compound & system & functional & remark & shortest Nb–F bond length [angstrom] & longest Nb–F bond length [angstrom] & min. Nb-O bond length (to surface) [angstrom] & d$_{max}$(Nb–O) to the surface [angstrom] & height z (z = 0 at the top heavy atom of the adsorbate-free surface) [angstrom] \\
\hline
amorphous SiO$_2$ surface with OH at an areal density of 4.1 nm⁻² & Nb atom (in F3Nb; bonded to 3 F, and to 3 O of the surface) of the adsorbed product of the step O-H* + O-NbF4* → (O)2NbF3* + HF (earlier: NbF5 monomer binds at O-H and loses F as HF), coverage 0.69 per nm² & r2SCAN+rVV10 & one small patch, and a learned potential made the glass; the surface is metastable, as it has a lower form; the product may have lower forms & 1.87 & 1.93 & 1.88 & 2.36 & 0.2 \\